{"compound": "CS2", "space_group": "Pa-3, No. 205", "system": "at 1.5 GPa", "method": "r²SCAN+D4", "calculated smallest direct gap [eV]": 3.254}
{"compound": "ordered Cd0.625Hg0.375Se0.75Te0.25", "space_group": "R3m, No. 160", "method": "optPBE-vdW", "remark": "doubtful: it includes the strain energy of another functional's geometry", "formation energy per atom [eV atom⁻¹]": -0.36}
{"compound": "Ru2Co3PtAl6", "space_group": "P4/mmm", "method": "HISS", "D(E) averaged from about 0.4 eV below to about 0.4 eV above E_F [states/eV per atom]": 0.232, "spin polarization near E_F [%]": -7.52, "maximum local spin moment [Bohr magnetons]": 1.780}
{"compound": "CoAl2SO8", "space_group": "Cmmm, No. 65", "method": "SevenNet-l3i5 (machine-learned potential)", "remark": "without LO-TO splitting", "highest Γ-point phonon frequency [1/cm]": 824}
{"compound": "Sc3CoGa3Ge2", "space_group": "P-62m", "method": "DFT (LDA)", "D(E) averaged from about 0.2 eV below to about 0.2 eV above E_F [states/eV per atom]": 0.291}
{"compound": "CSe2", "space_group": "P42/mnm, No. 136", "method": "HSE06+D3", "remark": "doubtful: it relaxed to a cell whose proportions differ from the given one's by over 8%", "conduction-band effective mass [m₀]": 1.23}
{"compound": "Al3SbAs2", "space_group": "P-3m1, No. 164", "system": "P-3m1 order with 17% unlike pairs", "method": "TPSS", "remark": "doubtful: it includes the strain energy of another functional's geometry", "E_rel (reference: P-3m1 ordering, 33% unlike pairs) [meV atom⁻¹]": 7.019}
{"compound": "Mg3Be4STe6", "space_group": "R3m", "method": "DFT-PBEsol", "V/N [Å³ per atom]": 25.1}